Within r2SCAN, an O atom (bonded to 1 In, 1 Ga and 1 Zn; 3.67 Å from the defect) at interstitial H (charge -1; as a hydroxyl; nearest metals Ga at 2.4 Å, In at 2.5 Å, Zn at 2.5 Å, In at 2.8 Å and In at 2.8 Å) in a-InGaZnO<sub>4</sub> model prepared by cooling at 270 K/ps (remark: not checked against measurements; a learned potential made the glass; metals trap two of the electrons, and in HSE06 such forms are almost never as stable as charge +1; includes a lasting rearrangement of the glass; without the cell's charged background, about 0.2 eV higher per unit of positive charge; with the core hole its sign may differ) is found to have an initial-state contribution to the O 1s binding energy shift from the average over O atoms in the defect-free film of 0.26 eV and an initial-state ΔBE(O 1s) vs. the same atom without the defect of -0.01 eV.